r²SCAN gives the (001) surface of TmNiGa (Pnma) (ending in Tm over Ni) a surface formation energy of 1.75 J m⁻².
HSE gives the (11-20) surface of CdAl4Sb4S (R3m) (ending in CdAl4Sb4S over CdAl4Sb4S, from the bulk band edges) an electron affinity χ of 3.85 eV.